First-principles data

| formula | system | functional | remark | thermodynamic threshold (T = 0 K) [eV] |
|---|---|---|---|---|
| gas-phase dissociative electron attachment e⁻ + Ru(allyl)(CO)2 → Ru(allyl)(CO)⁻ + CO | - | B2GP-PLYP-D3(BJ)//ωB97X-D3(BJ) | not checked against measurements; a ground state's spin is unsure | 0.74 |
| gas-phase dissociative ionization e⁻ + Zr(OMe)3 → Zr(OMe)2 + OCH3⁺ (rearranged) + 2 e⁻ | - | B2GP-PLYP-D3(BJ)//ωB97X-D3(BJ) | not checked against measurements; a ground state's spin is unsure | 12.44 |
| the gas-phase dissociative ionization e⁻ + AsH(NH2) → AsH⁺ + NH2 + 2 e⁻ | - | CCSD(T)//ωB97X-D3(BJ) | not checked against measurements | 12.23 |
| the gas-phase dissociative electron attachment e⁻ + SiHMe(OEt) → SiH(OEt)⁻ + CH3 | - | r²SCAN-D4//ωB97X-D3(BJ) | not checked against measurements | 1.78 |
| the gas-phase ion-pair formation e⁻ + CClBrI2 → CClBrI⁺ + I⁻ + e⁻ | - | B2GP-PLYP-D3(BJ)//ωB97X-D3(BJ) | not checked against measurements | 6.41 |
| gas-phase reaction e + WO2(NH2)2 → WO(NH2)2 + O⁺ + 2e | - | CCSD(T)//ωB97X-D3(BJ) | not checked against measurements | 20.65 |
| the gas-phase dissociative electron attachment e⁻ + RuCl2Br2 → RuCl2Br⁻ + Br | - | PBE0-D3(BJ)//ωB97X-D3(BJ) | not checked against measurements | -1.60 |
| gas-phase dissociative ionization e⁻ + Cu(hfac) → Cu⁺ + hfac + 2 e⁻ | hfac: hexafluoroacetylacetonato | ωB97M-V//ωB97X-D3(BJ) | not checked against measurements | 11.47 |
| the gas-phase dissociative ionization e⁻ + HfBr3 → HfBr2 + Br⁺ + 2 e⁻ | - | CCSD(T)//ωB97X-D3(BJ) | not checked against measurements | 16.09 |
| the gas-phase dissociative ionization e⁻ + PH2(NMe2) → PH2⁺ + NMe2 + 2 e⁻ | - | PBE0-D3(BJ)//ωB97X-D3(BJ) | not checked against measurements | 12.66 |
| gas-phase dissociative ionization e⁻ + SiEt(NMe2)3 → Si(NMe2)3 + C2H5⁺ + 2 e⁻ | - | PBE0-D3(BJ)//ωB97X-D3(BJ) | not checked against measurements | 11.71 |
| Al⁺ + PH3 + 2e⁻ product channel in the electron ionization of gas-phase Al(PH3) | - | ωB97M-V//ωB97X-D3(BJ) | not checked against measurements | 5.89 |